First-principles data

1. LiSb₂F₇ in Pnma, orthorhombic: r2SCAN+rVV10 shifted to the HSE06 gap refractive index in the long-wavelength limit 1.66, high-frequency relative permittivity 2.75, RI at 589 nm 1.68, long-wavelength Δn 0.092, optical anisotropy Δn (589 nm) 0.104, Abbe number Vd 37
2. ZnO (zinc monoxide) in P6₃mc, hexagonal: r2SCAN shifted to the HSE06 gap refractive index in the long-wavelength limit 1.96, high-frequency relative permittivity 3.83, RI at 589 nm 2.09, long-wavelength Δn 0.002, optical anisotropy Δn (589 nm) 0.000, direct absorption onset at α = 1 μm⁻¹ 2.44 eV; vs lab value: ZnO (wurtzite, P63mc): electronic permittivity 3.73 (300 K, square of refractive index); ZnO (zincite, P63mc): refractive index 2.013 (at 589 nm), size of the birefringence 0.016 (at 589 nm, uniaxial positive)
3. Tl4Tb3YS8 in R-3m: r2SCAN+rVV10 shifted to the HSE06 gap refractive index in the long-wavelength limit 2.58, high-frequency relative permittivity 6.65, RI at 589 nm 2.75, long-wavelength Δn 0.074, optical anisotropy Δn (589 nm) 0.093, direct absorption onset at α = 1 μm⁻¹ 3.24 eV
4. Cu3(PO4)2 in P21/c: r2SCAN shifted to the HSE06 gap refractive index in the long-wavelength limit 1.87, high-frequency relative permittivity 3.51, RI at 589 nm 1.92, long-wavelength Δn 0.187, optical anisotropy Δn (589 nm) 0.222, Abbe number Vd 22
5. KOH (caustic potash) in P2₁/c, monoclinic: r2SCAN shifted to the HSE06 gap refractive index in the long-wavelength limit 1.53, high-frequency relative permittivity 2.35, RI at 589 nm 1.55, long-wavelength Δn 0.028, optical anisotropy Δn (589 nm) 0.027, Abbe number Vd 56; vs lab value: KOH (P21/m): refractive index 1.492 (at 589 nm, middle principal value)
6. Pm2O3 in P-3m1: r2SCAN shifted to the HSE06 gap refractive index in the long-wavelength limit 2.02, high-frequency relative permittivity 4.08, RI at 589 nm 2.06, long-wavelength Δn 0.033, optical anisotropy Δn (589 nm) 0.033, Abbe number Vd 41
7. C22H30O4S2Si2 in P-1: r2SCAN+rVV10 shifted to the HSE06 gap refractive index in the long-wavelength limit 1.81, high-frequency relative permittivity 3.28, RI at 589 nm 1.93, long-wavelength Δn 0.536, optical anisotropy Δn (589 nm) 0.762, direct absorption onset at α = 1 μm⁻¹ 3.25 eV
8. ULa₂Ba₃P₆ in C2/m, monoclinic: r2SCAN+rVV10 shifted to the HSE06 gap refractive index in the long-wavelength limit 3.35, high-frequency relative permittivity 11.2, RI at 589 nm 3.54, long-wavelength Δn 0.142, optical anisotropy Δn (589 nm) 0.467, direct absorption onset at α = 1 μm⁻¹ 1.19 eV